{"compound": "Y2ZnSn", "space_group": "P21/m", "method": "r²SCAN", "Curie temperature [K]": 77, "mean field temperature [K]": 103, "Curie Weiss temperature [K]": 103}
{"compound": "La6ZnSn2", "space_group": "P-62m", "method": "r²SCAN", "Curie temperature [K]": 135, "mean field temperature [K]": 189, "Curie Weiss temperature [K]": 189, "magnon bandwidth [meV]": 194}